According to r²SCAN-D4//ωB97X-D3(BJ), the F-loss channel forming MoH2F3⁻ in DEA to gaseous MoH2F4 (remark: not checked against measurements) has a reaction threshold energy from thermochemistry at 0 K of 1.98 eV.